First-principles data

At the r²SCAN level, the (110) surface of ZrNbRu2 [Fm-3m] (4.5 Å film) shows a work function of 4.05 eV.

According to GAM, a neutral Zr vacancy (site 3 of 3) in HfZr3O8 [Cm] (36-atom cell) has a computed maximum gap around the Fermi energy of 3.081 eV and a computed HOMO-LUMO energy gap ΔEHL of 0.000 eV.

At the HISS level, a (11-20)-oriented surface of intermetallic Cu2Al3 [P-3m1] (t_film = 6.1 Å) (remark: doubtful) shows a density of states N(E) averaged over approximately EF ± 0.2 eV of 0.196 states/eV per atom.

At the rVV10 level, a sheet of PbZnTe2 (lead zinc telluride) [P3m1] (1 layer thick) (remark: doubtful) shows an electron affinity χ of 4.51 eV.

At the HSE level, neutral interstitial Si in HfCoSi (hafnium cobalt silicide) [P4/nmm] (vs. pure elements, 24 atoms/cell) (remark: doubtful: it includes the strain energy of another functional's geometry) shows a formation energy of 3.32 eV.

According to HSE, Re incorporated on the Lu sublattice in lutetium orthovanadate [C2/c] (substitution level 1/4) has a computed maximum gap around the Fermi energy of 1.739 eV, a computed HOMO-LUMO energy gap ΔEHL of 1.739 eV and a net spin magnetisation per cell of 4 μ_B. When undoped LuVO4 (I41/amd) is measured, the band gap is 3.8 eV (single crystal).

At the HSE level, a neutral vacant Zr site in Zr2PtGe2 (zirconium platinum germanide) [P4/mbm] (vs. pure elements, 30 atoms/cell) (remark: doubtful: it includes the strain energy of another functional's geometry) shows a formation energy of 2.10 eV.

According to HSE, Ni5AlAs (nickel aluminum arsenide) [P4/mmm] has a density of states N(E) averaged over approximately EF ± 0.4 eV of 0.150 states/eV per atom.

At the r²SCAN+rVV10 level, Ni incorporated on the Ga sublattice in gallium(II) sulfide [R-3m] (substitution level 1/14) shows a length of lattice vector a of 3.603 Å, a c of 22.85 Å, an average of the 4 shortest interatomic distances from the doping site of 2.231 Å and a change in average atomic volume of -0.934 %.

According to HSE, S incorporated on the Se sublattice (3-fold site) in Cs2BaCd2Se4 (cesium barium cadmium selenide) [C2/m] (substitution level 1/12) has a computed maximum gap around the Fermi energy of 2.388 eV and a computed HOMO-LUMO energy gap ΔEHL of 2.388 eV.

At the mBEEF level, a neutral vacant Pd site in intermetallic FePtPdCu [I-4m2] (vs. pure elements, 32 atoms/cell) (remark: doubtful: it includes the strain energy of another functional's geometry) shows a formation energy of 1.96 eV.

At the GGA-PBEsol level, YSc2PtGa3Ge2 [Amm2] shows an atomic volume of 17.9 A^3/atom.